HfO2/nitrided SiO2 on Si(001), Si atom (bonded to 1 H at 1.47 Å and 3 Si at 2.27 to 2.31 Å; 1.0 Å into the Si from the Si/SiO2 interface at the channel's upper face) in a stack by r2SCAN ΔSCF on HSE06 geometries (remark: atoms' shifts narrowly missed their lab check; one small model of the interface; the frozen core made Si's shifts 12% too large in test molecules) => Si 2p core-electron binding energy shift (ΔCEBE), with the average inside the silicon set to zero -0.28 eV
hydroxylated α-cristobalite SiO2(101) with 4.9 single silanols per nm², reaction O-SiH2(NEt2)* + H2O + H2O → O-SiH2(OH)* + HNEt2 + H2O (co-reactant's ligand exchange; following O-H* + SiH2(NEt2)2 → O-SiH2(NEt2)* + HNEt2; the grafted Si is bonded to one O of the surface), surface cell area 1.63 nm² by rev-vdW-DF2//r2SCAN+rVV10 (remark: not checked against measurements) => joint adsorption energy of the two molecules in the pre-reaction state, bound if negative -1.08 eV, reaction energy from separated reactants to separated products -0.38 eV, overall reaction energy at the best site found, separated reactants to separated products -0.43 eV, reaction energy from separated reactants to adsorbed products, before desorption -1.04 eV, energy change on desorption of both gaseous reaction products 0.66 eV
bare platinum(111), reaction MoO2Cl2 → MoO2Cl* + Cl* at a full inhibitor layer of ethanol (bound by EtOH → C2H5O* + ½ H2; 4.2 per nm²), 1.67 nm² surface unit cell, gas-phase pressure of 10 Pa by transition-state theory on rev-vdW-DF2//r2SCAN+rVV10 (remark: not checked against measurements; from a constrained structure, not a true saddle; the inhibitors move aside, over an unknown barrier; the product can fall back, so it assumes a further step that takes 1 s; the reference layer relaxed to a lower form; the top may be a constrained point on the way into the layer; with estimated vibrations) => log10 of the net rate per site in s⁻¹ at 250 °C, ignoring competing reactions -10.1, log10 of the net rate per site in s⁻¹ at 400 °C, ignoring competing reactions -10.7, log10 of the net rate per site in s⁻¹ at 550 °C, ignoring competing reactions -11.1
beta-WB (space group Cmcm), r2SCAN structure, axes c < a < b by LAK + Boltzmann transport with a constant relaxation time (remark: the same calculation in r2SCAN missed its lab check on Hall coefficients for a constant mean free path) => ordinary RH at 295 K (H ∥ a, low-field limit, negative if electron-like) -0.832 ×10⁻¹⁰ m³/C, low-field Hall coefficient R0 for H ∥ b at T = 295 K -0.861 ×10⁻¹⁰ m³/C, ordinary Hall coefficient R0 in the low-field limit (T = 295 K, H ∥ c, negative for electrons) -2.04 ×10⁻¹⁰ m³/C, ordinary RH at 295 K (low-field limit, directional average, negative if electron-like) -1.25 ×10⁻¹⁰ m³/C
CF2O adsorbed on Mo(110) by rev-vdW-DF2 (remark: some starts fell apart, so it may be short-lived) => shortest O–Mo bond length between adsorbate and surface 2.22 Å, shortest C–Mo bond length between adsorbate and surface 2.28 Å, internal O-C bond length of the adsorbate 1.44 Å, length of the longest C-F bond within the adsorbed species 1.40 Å
S at the Σ11 STGB (boundary plane (113), tilt axis [1-10]) in fcc Rh, at interstitial sites, 8.35 atoms nm⁻² of solute by r2SCAN + Landauer transport (remark: this method missed its lab check on pure metals' clean boundaries; the solute changed the boundary's structure; may not be converged) => RA_doped − RA_clean 0.319 fΩ m², area-specific resistance 0.513 fΩ m², average probability of electron reflection 54.7 %, G/A (Landauer) 1.067 ×10¹⁵ S/m²
equilibrium in water between reactants [MoO2(O2)(OH)]⁻ + H2O2 and products [MoO(O2)2(OH)]⁻ + H2O, ligand, in any protonation state: peroxide by PBE0-D3(BJ)/SMD//B3LYP-D4 with no outer waters (remark: not checked against measurements, and ωB97M-V/SMD's mean absolute error on binding constants is 8.1 log units) => log Keq at 25 °C 4.6
diffusion of the interstitial H along the Σ9 (221)[1-10] symmetric tilt grain boundary in CsCl-type NiAl by PBEsol (remark: not checked against measurements) => energy change on moving the defect from bulk NiAl to the boundary (negative if energetically favourable) -0.53 eV
the reaction cyclo[CCH(O)CH2CH2CHCHCH2CH2]* → cyclo[CCH(O)CH2CH2CCHCH2CH2]* + H* on Ir(111) by harmonic transition-state theory on r2SCAN+rVV10//rev-vdW-DF2 (remark: the same calculation in rev-vdW-DF2 missed its lab check on barriers) => log10(kf/s⁻¹) at 200 °C 13.0, log10(kf/s⁻¹) at 300 °C 13.1, log10(kf/s⁻¹) at 400 °C 13.1, log10 of the site-normalized backward rate constant in s⁻¹ at unit coverages, 300 °C 7.2
the reaction cyclo[CCHCHCHCH]* → CHCHCHCCH* on Si-terminated IrSi(011) (axes b < a < c) by r2SCAN+rVV10//rev-vdW-DF2 (remark: the same calculation in rev-vdW-DF2 missed its lab check; the barrier may be too low, as DFT didn't follow the whole path) => activation barrier relative to the adsorbed reactant 1.10 eV
GaN (wurtzite), Gd content 8.33% of cation sites, (0001) layer under equibiaxial strain of -1%, one Ga44Gd4N48 special quasi-random cell, domain-wall-free polarity inversion through the h-BN-like layered structure by LDA => spontaneous polarization Ps (half the switched charge along c) 134.0 μC cm⁻²
aqueous-phase hydrolysis of the Si-O linkage by water in the Si(OH)3-OSi(OH)3 cluster representing SiO2, pure water, 2 explicit water molecules added, via the associative pathway by ωB97M-V/SMD//B3LYP-D4 (remark: this method missed its lab check) => ΔG(separated reactants → reactant complex) at 25 °C 0.8 kJ mol⁻¹, relative Gibbs energy of intermediate 1 (adduct, 25 °C, separated reactants = 0) 56.7 kJ mol⁻¹, relative free energy at 25 °C of the adduct formed as the second intermediate, with the sum of the isolated reactants set to zero 88.4 kJ mol⁻¹, Gibbs free energy change from the isolated reactants to the third transition state (coupled Si-O cleavage and H transfer) at 25 °C 88.5 kJ mol⁻¹, ΔG of the product complex vs. separated reactants (25 °C) 20.4 kJ mol⁻¹
one K atom on free-standing monolayer 1H-MoS2 with a vacancy of one Mo and all its six S neighbours by r2SCAN+rVV10 (remark: not checked against measurements; the empty opening is metastable) => penetration barrier through the sheet from the landing site 1.62 eV
monoclinic HfO2, tellurium at the oxygen position, at the O site with 3 Hf neighbors (average distance 2.08 Å), spin moment 1 μB in the +3 charge state and 0 μB in the +2 charge state, with the +3 charge state in a metastable structure by DD-r2SCAN (remark: it has rearranged away from the named sites; one charge is never the lowest (negative U); such values missed their lab check) => relaxation energy in charge state +3, from the equilibrium geometry of charge state +2 0.99 eV, Huang-Rhys parameter for charge state +3, from the relaxed geometry of charge state +2 25, effective phonon frequency ħΩ for charge state +3 in the +3/+2 configuration coordinate diagram 33 meV, relaxation energy in charge state +2, from the equilibrium geometry of charge state +3 1.04 eV, Huang-Rhys parameter for charge state +2, from the relaxed geometry of charge state +3 27, effective phonon frequency ħΩ for charge state +2 in the +3/+2 configuration coordinate diagram 32 meV
gas-phase reaction W(OEt)5 → W(OEt)4 + OEt by ωB97M-V//PBE0-D3(BJ) (remark: not checked against measurements) => bond dissociation energy at 298 K (as an enthalpy) 313.3 kJ mol⁻¹, Gibbs free energy change of the reaction at 298 K and 1 bar 254 kJ mol⁻¹, Gibbs free energy change of the reaction at 500 K and 1 bar 213 kJ mol⁻¹, Gibbs free energy change of the reaction at 700 K and 1 bar 173 kJ mol⁻¹
gallium arsenide (GaAs) (space group F-43m, No. 216), germanium at a substitutional gallium site at the extrinsic stacking fault on the (111) plane, defect charge of +1 by r2SCAN (VASP) (remark: not checked against measurements; uncertain by about 0.005 eV from the potential step across the fault) => dopant segregation energy at the site closest to the fault plane, taken from the side of the polar fault with the lower dopant energy, negative values meaning segregation is favored -0.004 eV, minimum segregation energy over sites near the planar fault, for the side of the polar fault on which the defect has the lower energy, negative if bound to the fault -0.006 eV